Simulation summary

According to HSE06 hybrid DFT, the (010) surface of Sc6As5Se in C2/m (5.7 Å film) has a work function φ of 3.95 eV.